Calculated properties

Compound; Symmetry; Functional; Result
Ba5In2Sb6; Pbam; r2SCAN+rVV10; "hole effective mass along c 0.18 mₑ; effective mass of holes in the b direction 0.67 mₑ; hole effective mass along the a axis 3.9 mₑ"
Ti2CrPt2CuAl2; P-4m2; r2SCAN; ΔHf -0.70 eV/atom
SrMgCu; C2/m; r2SCAN; "electric field gradient Vzz at Sr -3.26 ×10²¹ V/m²; Sr quadrupolar asymmetry parameter ηQ 0.33; modulus of the strontium nuclear quadrupole coupling e²Qq/h 24.1 MHz; highest Sr NQR frequency 3.98 MHz; electric field gradient Vzz at Mg 1.20 ×10²¹ V/m²; Mg quadrupolar asymmetry parameter ηQ 0.80"
In4SnTe5; I4/mmm; r2SCAN+rVV10; "imaginary part of the interband dielectric function at 0.5 eV 44; imaginary part of the interband dielectric function at 0.75 eV 32; imaginary part of the interband dielectric function at 1 eV 13; imaginary part of the interband dielectric function at 1.25 eV 7.5; imaginary part of the interband dielectric function at 1.5 eV 7.5; imaginary part of the interband dielectric function at 2 eV 14"
orthorhombic Ba4PdTi2O10; Cmce; r2SCAN shifted to the HSE06 gap; "refractive index at 589 nm for light polarized along a 2.15; index of refraction along b at a wavelength of 589 nm 2.26; index of refraction along c at a wavelength of 589 nm 2.22"
TiRuRhZn; P4mm; r2SCAN; "Fermi-level DOS projected onto Ti 3d orbitals (per eV per Ti atom) 0.50; Fermi-level DOS projected onto Ru 4d orbitals (per eV per Ru atom) 0.43; Fermi-level DOS projected onto Rh 4d orbitals (per eV per Rh atom) 0.49; Fermi-level DOS projected onto Zn 3d orbitals (per eV per Zn atom) 0.018"
Ra2Cu2NpSe5; C2/m; HSE06; theoretical E_gap 1.15 eV
orthorhombic KV2O4(SeO3); Pnma; r2SCAN+U; "3p-projected electron count per K site in the occupied bands 6.0; occupied K 3p band centre relative to the VBM -12.44 eV; 3d-projected electron count per V site in the occupied bands 3.0; occupied V 3d band centre relative to the VBM -3.97 eV; 4p-projected electron count per Se site in the occupied bands 2.0; occupied Se 4p band centre relative to the VBM -6.19 eV"